Simulation summary

| Compound | Theory | Minimum interfacial distance [Å] | Interfacial dipole shift [eV] |
|---|---|---|---|
| Y₃Ge₄ (001)/MgAl₂C₂ (101̄1) interface | r2SCAN+rVV10 | 2.55 | -0.05 |
| P4/mbm Nb3Si2(111) on C2/m AlNbO4(20-1) | r2SCAN+rVV10 | 2.09 | 1.45 |